## amorphous InGaZnO4 (cooled at 270 K/ps), In atom (bonded to 6 O; 3.58 Å from the defect) at an O vacancy holding one H (charge -1; as H on metal; the missing O was bonded to 1 In, 1 Ga and 1 Zn; nearest metals Zn at 1.6 Å, In at 2.0 Å, Ga at 2.5 Å, Zn at 3.1 Å and Zn at 3.5 Å)
LAK on r²SCAN geometries results
remark: such values missed their lab check, which had only other elements; a learned potential made the glass; it may ionize in a larger cell; metals trap two of the electrons, and in HSE06 such forms are almost never as stable as charge +1; includes a lasting rearrangement of the glass
quadrupole coupling C_Q of ¹¹⁵In: 310 MHz

## dissociation of adsorbed CCN into adsorbed C2 and N on Rh(111)
rev-vdW-DF2 results
remark: this method missed its lab check
activation barrier from the adsorbed reactant: 2.06 eV

## substitutional Sn on one Al site 5.8 Å below the Al-terminated RuAl(100) surface
rev-vdW-DF2 results
height of Sn above the clean surface's top atoms: -5.76 Å
displacement of Sn from the lattice site: 0.04 Å
distance from Sn to the nearest Ru: 2.64 Å
distance from Sn to the nearest Al: 3.02 Å
Bader charge of Sn: 0.56 e
largest displacement of a host atom: 0.08 Å

## tetragonal (P42/nmc) Hf0.5Zr0.5O2 with Gd on 6.25% of the cation sites and compensating vacancies on 1.56% of the O sites, clamped to the polar phase's (001) plane at +3% biaxial strain, in its own lowest orientation, one quasi-random Hf15Zr15Gd2O63 cell
DFT-r2SCAN results
remark: not checked against measurements; the tetragonal cell is distorted, and is tetragonal only on average
shortest edge of the pseudocubic cell: 5.048 Å
middle edge of the pseudocubic cell: 5.222 Å
longest edge of the pseudocubic cell: 5.443 Å

## the gas-phase dissociation SiPhF2 → SiPhF + F
r²SCAN-D4//ωB97X-D3(BJ) results
remark: not checked against measurements
bond dissociation energy at 0 K: 5.32 eV

## near-interface dangling-bond defect on a Si atom bonded to three O atoms, in SiO<sub>2</sub> on (110) silicon (model 2), 3.5 Å into the amorphous SiO2 from interface 1
TASK results
remark: one site in one model; not converged with the cell's size; the same calculation in HSE06 missed its lab check
effective correlation energy U (charge 0): 1.86 eV

## amorphous indium gallium zinc oxide with an atomic ratio of In:Ga:Zn = 3:1:2, random atom, defect-free
r²SCAN ΔSCF results
remark: not checked against measurements; a learned potential made the glass
core-level O 1s binding-energy shift (relative to its element's mean in the defect-free film, mean over 56 sites): -0.06 eV
core-level O 1s binding-energy shift (relative to its element's mean in the defect-free film, lowest of 56 sites): -0.79 eV
core-level O 1s binding-energy shift (relative to its element's mean in the defect-free film, highest of 56 sites): 0.86 eV
scatter (1σ) of the core-level O 1s binding-energy shift (over 56 sites): 0.37 eV
core-level O 1s binding-energy shift (relative to its element's mean in the defect-free film, mean over the 3 sites where it's bonded to 2 In and 1 Ga): -0.08 eV
core-level O 1s binding-energy shift (relative to its element's mean in the defect-free film, mean over the 4 sites where it's bonded to 2 In, 1 Ga and 1 Zn): 0.04 eV

## bilayer PtS<sub>2</sub> (antiparallel, AbC AcB stacking), at +2% biaxial strain, sites lettered from the bottom, anions in capitals
HSE06 on r²SCAN+rVV10 geometries results
remark: not checked against measurements
valence band maximum relative to the vacuum above (at 0.25 of the way from Γ to K): -6.385 eV
share of the valence band maximum on layer 1 from the bottom: 53 %
share of the valence band maximum on layer 2 from the bottom: 47 %
conduction band minimum relative to the vacuum above (at 0.50 of the way from Γ to M): -4.604 eV
share of the conduction band minimum on layer 1 from the bottom: 42 %
share of the conduction band minimum on layer 2 from the bottom: 58 %

## hydrogenated amorphous silicon carbide (SiC:H) with 42% H (modelled as Si40C44H60), reaction Si-Si + NH3 → Si-NH2 + H-Si of one molecule with one Si-Si bond, at one 2.47 Å bond picked for a low transition state, with the attacked Si bonded to 3 C and 1 Si, and the leaving Si to 3 C and 1 Si at angles of 101°, 110° and 119° to the bond
transition-state theory on r²SCAN+rVV10 results
remark: not checked against measurements; the glass is a bond-switching model; no tunnelling or back reaction
log10 of the prefactor in s⁻¹ (including the zero-point term, 900 °C): 13.3

## isolated system of one neutral hydrogen atom and one neutral bismuth atom, lowest electronic state found, relative to the separate atoms
scalar-relativistic CCSD(T) results
remark: not checked against measurements; lacks spin-orbit coupling, which matters here
interaction energy (0.5 Å apart): 151.4 eV
interaction energy (0.6 Å apart): 87.08 eV
interaction energy (0.7 Å apart): 52.52 eV
interaction energy (0.8 Å apart): 32.32 eV
interaction energy (0.9 Å apart): 19.73 eV
interaction energy (1 Å apart): 11.61 eV

## polar orthorhombic Hf<sub>0.5</sub>Zr<sub>0.5</sub>O<sub>2</sub> (space group 29) with cation-site Er at 18.8% and compensating O vacancies on 4.69% of the O sublattice, stress-free, one quasi-random Hf13Zr13Er6O61 cell, single domain, axis 1 the long one and 3 along the polarization as counted from fluorite
DFT-r2SCAN results
remark: not checked against measurements; the polar phase is strongly distorted; a more distorted form of the stress-free polar phase is lower; functionals disagree widely
piezoelectric constant e33: -0.54 C/m²

## the gas-phase dissociative electron attachment e⁻ + HCOOMe → O2CH + CH3⁻, parent molecule: methyl formate
CCSD(T)//ωB97X-D3(BJ) results
remark: not checked against measurements
thermochemical threshold energy at 0 K: 3.84 eV